Computed values

According to PBEsol, Mn substituting for Cu at the Σ5 (210)[001] symmetric tilt grain boundary in fcc Cu (one Mn atom per 0.14 nm² of boundary, pulled along its normal at 0 K with the lateral lattice held, 30-site bicrystal 3.6 Å across at its narrowest with boundaries 12 Å apart, strain counted from the clean bicrystal's length, tension positive) has a normal component of stress at 18% extension of 19.5 GPa, a normal component of stress at 21% extension of 20.5 GPa and a normal component of stress at 22.5% extension of 20.5 GPa.